Task: estimate the r²SCAN with spin–orbit coupling result for C2H4N12 (P21/c, No. 14).
Answer: valence-band spin splitting Δv 0.00 meV, spin-splitting parameter α of the valence band 0.00 eV Å, conduction-band spin splitting Δc 0.00 meV and linear spin-splitting coefficient of the conduction band 0.00 eV Å

Task: estimate the r2SCAN result for Al4IrNpSi2 (P4/mmm, No. 123).
Answer: size of the spin moment per neptunium atom with spin-orbit interaction included 3.60 μ_B

Q: What does r2SCAN give for MgIr3S6O24 (R3, No. 146)?
A: The plasma frequency is 0.36 eV, the square root of the mean-square Fermi velocity is 0.47 ×10⁵ m/s, the resistivity–mean free path product (ρλ) is 216 ×10⁻¹⁶ Ω m², the ωp,min is 0.34 eV, the Drude plasma energy (maximum over directions) is 0.39 eV and the resistivity–mean free path product along the best axis is 206 ×10⁻¹⁶ Ω m².

Task: estimate the r2SCAN result for TiZr2N2 (C2/m, No. 12).
Answer: 46 component of the elastic stiffness tensor in Voigt notation -5.1 GPa

Task: estimate the r2SCAN result for Au2La6CN (P21/c, No. 14).
Answer: C 2p orbital occupancy per atom 3.1, band center ε_2p − EF of occupied C states -1.47 eV, N 2p orbital occupancy per atom 4.0 and band center ε_2p − EF of occupied N states -2.81 eV

Q: What does r2SCAN give for Pt7Ta (C2/m, No. 12)?
A: The nearest-neighbour bond length d(Ta–Pt) is 2.73 angstrom and the closest Pt–Pt contact distance is 2.75 angstrom.

Task: estimate the r²SCAN+rVV10 result for K3YbAt6 (C2).
Answer: plasma frequency 0.34 eV, square root of the mean-square Fermi velocity 0.88 ×10⁵ m/s, resistivity–mean free path product (ρλ) 446 ×10⁻¹⁶ Ω m², ωp,min 0.18 eV, Drude plasma energy (maximum over directions) 0.48 eV and resistivity–mean free path product along the best axis 245 ×10⁻¹⁶ Ω m²

Task: estimate the r2SCAN result for LaSiBO5 stillwellite (P31, No. 144).
Answer: electric field gradient Vzz at B 0.57 ×10²¹ V/m², ηQ(B) 0.86, B quadrupolar coupling magnitude 0.555 MHz and highest-frequency B NQR line 0.309 MHz

Task: estimate the r2SCAN result for SnCaO2S (P4mm, No. 99).
Answer: mn* parallel to the (001) plane 0.23 m_0 and electron effective mass along [001] 0.17 m_0

Task: estimate the r²SCAN shifted to the HSE06 gap result for Cu3SnP7 (P21/m).
Answer: n∞ 3.87, electronic dielectric constant 15.0, index of refraction n for 589 nm light 5.04, zero-frequency electronic birefringence Δn(0) 0.271, birefringence value (Δn) at λ = 589 nm 0.878 and direct absorption onset at α = 1 μm⁻¹ 1.56 eV

Task: estimate the r2SCAN result for CaEuH2Cl2 (P4mm).
Answer: net magnetization 0.77 T

Task: estimate the r2SCAN result for Ga2Ru3Zr (P4/mmm, No. 123).
Answer: ⟨V_Bader⟩(Zr) 12.2 Å³, ⟨V_Bader⟩(Ru) 17.7 Å³ and ⟨V_Bader⟩(Ga) 11.7 Å³

Task: estimate the r2SCAN result for GaAuLa4N (Cmcm, No. 63).
Answer: volume-normalised absorption cross-section of a small spherical particle in water over 400–700 nm 22 μm²/μm³ and volume-normalised absorption cross-section of a small spherical particle in water over 700–1350 nm 5.7 μm²/μm³

Q: What does r2SCAN give for Au2Pd3Mn (Cmmm, No. 65)?
A: The size of the spin moment per manganese atom with spin-orbit interaction included is 4.18 μ_B.

Q: What does r2SCAN give for Zn2CoSc (Cmcm, No. 63) (remark: metallic, and in good metals electrons carry most of the heat)?
A: The bulk modulus divided by modulus of rigidity is 3.12, the longitudinal speed of sound is 4.60 km/s, the shear-wave speed cs is 2.18 km/s, the average sound velocity is 2.45 km/s, the θD is 294 K and the κ_min is 0.81 W/(m K).

Task: estimate the r2SCAN result for MoZrHf4 (C2/m, No. 12).
Answer: reflection dip wavelength λ_dip 440 nm and reflectance at the dip 47 %